Compound  Symmetry  Method  Volume [Å³ per atom]
Tl2BeBr4  P21/m  r2SCAN+rVV10  30.1
FeHfSi2  Pnma, No. 62  DFT (r2SCAN)  13.9
Rh4NiFe  Pmmm, No. 47  DFT (r2SCAN)  13.1
barium metavanadate (BaV2O6)  P2_1/c, No. 14  DFT (r2SCAN)  13.3
K8As2Te  Immm, No. 71  r2SCAN+rVV10  35.2
NH4Cl·NH3  Pca2_1, No. 29  r2SCAN+rVV10  12.5
IrInLaO6  P-31c, No. 163  DFT (r2SCAN)  14.3
GaInTl2Te4  I-42m, No. 121  r2SCAN+rVV10  31.8
TlBSe4  C2/c, No. 15  r2SCAN+rVV10  26.1
UPaKO6  Imma, No. 74  DFT (r2SCAN)  19.9
IrYB4  I4/mmm, No. 139  DFT (r2SCAN)  11.0
Au2LaSr  P4/mmm, No. 123  DFT (r2SCAN)  27.5
InZnTlI4  P2_1/m, No. 11  r2SCAN+rVV10  38.2
NiY4Te2Se  P2/m, No. 10  r2SCAN+rVV10  26.1
ReCs2I4Cl2  C2/m, No. 12  r2SCAN+rVV10  38.0
Ti4Pd2N  Fd-3m  DFT (r2SCAN)  14.1